formula; symmetry; method; result
B82-Zr2Al; P63/mmc, No. 194; DFT (r2SCAN); volume 20.6 Å^3/atom
rhombohedral Sc4HfN4; R-3m, No. 166; DFT (r2SCAN); formation energy from the elements -1.91 eV atom⁻¹
HfNbO4; I41md; DFT (r2SCAN); "largest atomic magnetic moment 0.46 Bohr magnetons; magnetisation μ_0M 0.00 T"
tetragonal ZrGe2O6; P42/mnm, No. 136; DFT (r2SCAN); "mass per unit volume 5.85 g/cm3; formation energy ΔE_cp relative to the most competing phases 124 meV/atom; cohesive energy of the solid 5.74 eV atom⁻¹"
orthorhombic KSn3As3; Pnma, No. 62; r2SCAN+rVV10; K_0 23 GPa
monoclinic C12TeF10; P21, No. 4; r2SCAN+D4; theoretical direct gap E_g^dir 2.90 eV
trigonal CaSiTeO6 (11-22) surface; P312, No. 149; DFT (r2SCAN); surface formation energy 1.19 J/m2
cubic MgRh2Sn; Fm-3m, No. 225; DFT (r2SCAN); volume 15.5 Å^3/atom